First-principles data

Si–N–H glass (30 at.% Si, 39 at.% N and 31 at.% H, 2.412 g/cc) was studied in r2SCAN+rVV10 (remark: a learned potential made the glass), where its pressure equals 2.3 GPa.

Within r2SCAN meta-GGA, non-crystalline Ca₀.₇Zr₀.₂Mg₀.₀₅P₀.₀₅ (remark: a learned potential made the glass; the alloy has partly unmixed; this method failed its lab check) is found to have a total thermal conductivity (600 K) of 11.9 W/(m K).

Within r2SCAN with HSE06's shift, amorphous Sn62Zn38 oxide (remark: a learned potential made the glass) is found to have a refractive index at 633 nm of 2.063.

SiOxNy glass (O:N = 36:64) was studied in r2SCAN+rVV10 (remark: a learned potential made the glass), where its electronic dielectric constant equals 3.49 and its static dielectric constant equals 7.31.

Within r2SCAN meta-GGA, amorphous In84Sn16 oxide (remark: a learned potential made the glass) is found to have a static dielectric constant of 16.532.

Within r2SCAN with HSE06's shift, Ge₀.₁₄Sb₀.₀₉Te₀.₇₇ glass (remark: a learned potential made the glass) is found to have a refractive index at 1550 nm of 4.736.

Within r2SCAN+rVV10, Sn₀.₃₁In₀.₃Ga₀.₂₂W₀.₁₇O₁.₉₁ glass (remark: a learned potential made the glass) is found to have a mean Born charge (Ga) of 3.16 e, a mean Born charge (In) of 3.45 e, a mean Born charge (O) of -2.04 e, a mean Born charge (Sn) of 4.13 e and a mean Born charge (W) of 5.33 e.

Sn₀.₇₇Ga₀.₁₂In₀.₁₁O₁.₈₉ glass was studied in r2SCAN meta-GGA (remark: a learned potential made the glass), where its static dielectric constant equals 14.020.